Crystal	Symmetry	System	Method	Remark	Result
Li2MnNiO8P2	Pmc21	-	r2SCAN+U, with HSE06's ε∞	-	highest vibration at Γ, with the longitudinal shift 1172 cm⁻¹; static birefringence 0.159
CdMg3Se4	P-43m	(310) surface	r2SCAN+rVV10	perhaps lowered by a distortion	surface energy 0.77 J/m²
Ba2ZnWO6	Fm-3m	(100) surface	DFT (r2SCAN)	-	surface energy 1.16 J/m²
ScAsO3	R3m	-	DFT (r2SCAN)	without LO-TO splitting	highest zone-center phonon frequency 750 cm⁻¹
B3N6NaSr4	Im-3m	(310) surface	DFT (r2SCAN)	-	surface energy 1.25 J/m²
InSe3	P1	-	DFT (r2SCAN)	-	calculated Kane energy of the transition across the least direct gap 0.12 eV
Hg3O6W	P-1	-	r2SCAN+rVV10	-	density 9.74 g/cm³; energy above competing phases 64 meV/atom; cohesive energy 3.93 eV/atom
monoclinic lithium metastannate	C2/c	-	G0W0@r2SCAN	-	calculated excess of the least direct gap over the band gap by G0W0, before the exciton 0.12 eV
GeF4	I-43m	-	r2SCAN+rVV10	-	formation energy -2.55 eV per atom
AsGeHgPSn	Pm	-	hybrid DFT (HSE06)	-	density 6.57 g/cm³; energy above competing phases 42 meV/atom
gold sesquioxide (Au2O3)	Fdd2	-	r2SCAN, static, by perturbation theory	-	static d for like polarisations in the best direction 12.78 pm/V; powder's static d 7.07 pm/V
Mg2MnNb2O8	C2/c	-	Boltzmann equation in r2SCAN+U	-	share of the lattice thermal conductivity that is tunnelling between modes at 300 K by the Boltzmann equation in r2SCAN+U 13.00 %; mean width of the phonons, as a share of their frequency, at 300 K by the Boltzmann equation in r2SCAN+U 1.80 %